Within PBEsol ΔSCF on r2SCAN+rVV10 geometries, a surface Ni atom (bonded to 4 Si, and to I of the adsorbate; level with the adsorbate-free surface's top heavy atom; one of 4 alike) beside reacted SiI4 (split into I2Si (on Ni and Si) and 2 × I (on Ni and Si)) on clean NiSi(010) (Pnma setting, b the shortest axis) (adsorbed at a surface density of 0.89 × 10¹⁴ per cm²) (remark: its lab check passed, but had no case like this; the thin slab distorts; the surface is metastable, as it has a lower form; other products may be lower) is found to have a Ni 2p3/2 CLS relative to the substrate component of -0.84 eV.